Computed values

| Compound | Space group | Functional | Shear modulus [GPa] | Young's modulus [GPa] |
|---|---|---|---|---|
| Ba3Ta4O12 | Im-3m | r²SCAN | 121 | 302 |
| trigonal InGeTe3 | P-31m, no. 162 | r²SCAN+rVV10 | 15 | 39 |